Computed values

## gas-phase ion-pair formation e⁻ + SiF3(dmae) → SiF2(dmae)⁺ + F⁻ + e⁻, dmae: 2-dimethylaminoethoxo
B2GP-PLYP-D3(BJ)//ωB97X-D3(BJ) results
remark: not checked against measurements
thermochemical threshold at 0 K: 8.16 eV

## gas-phase dissociation Sn(OH)(acac)⁺ → Sn(OH)⁺ + acac, acac: acetylacetonato
ωB97M-V//ωB97X-D3(BJ) results
remark: not checked against measurements
dissociation energy at 0 K: 2.48 eV